D022 vanadium trialuminide by DFT (LDA) → cell volume per atom 13.9 Å³/atom